Calculated properties

r2SCAN meta-GGA gives a hexagonal Y3NiGa3Sn2(10-10) slab (No. 189) (18.7 Å slab) an average distance from each atom to its closest neighbor of 2.719 Å, a film thickness measured between the outermost atomic centers of 16.93 Å and a minimum interatomic distance of 2.555 Å.